Q: What does DFT (r2SCAN) give for orthorhombic Eu-Zn-Sn compound EuZnSn in Pnma?
A: The single-crystal elastic constant C44 is 44.8 GPa, the single-crystal elastic constant C55 is 42.4 GPa and the single-crystal elastic constant C66 is 40.4 GPa.

Q: What does r2SCAN+rVV10 give for triclinic CoOs(NH3)6(SCN)6 in P-1?
A: The single-crystal elastic constant C44 is 6.7 GPa, the single-crystal elastic constant C55 is 8.6 GPa, the single-crystal elastic constant C66 is 4.5 GPa, the single-crystal elastic constant C14 is -2.2 GPa, the single-crystal elastic constant C15 is 0.8 GPa and the single-crystal elastic constant C16 is -1.0 GPa.

Q: What does r2SCAN+rVV10 give for orthorhombic ScTeS in Cmcm?
A: The single-crystal elastic constant C11 is 89.6 GPa, the single-crystal elastic constant C12 is 30.1 GPa, the single-crystal elastic constant C13 is 27.1 GPa, the single-crystal elastic constant C22 is 79.8 GPa, the single-crystal elastic constant C23 is 25.8 GPa and the single-crystal elastic constant C33 is 154 GPa.

Q: What does DFT (r2SCAN) give for trigonal Zr4In2CP in P-3m1?
A: The single-crystal elastic constant C11 is 206 GPa, the single-crystal elastic constant C12 is 67.9 GPa, the single-crystal elastic constant C13 is 71.7 GPa, the single-crystal elastic constant C33 is 195 GPa, the single-crystal elastic constant C44 is 77.0 GPa and the single-crystal elastic constant C14 is 6.6 GPa.